Q: What does HISS give for an O vacancy with added Cl near the interface of monoclinic HfO2(001) on amorphous SiO2 (0.7 Å into the monoclinic HfO2 from interface 1) (remark: one site in one model; the same calculation in HSE06 missed its lab check)?
A: The CTL (0/-1) relative to the m-HfO$_2$ VBM is 6.19 eV.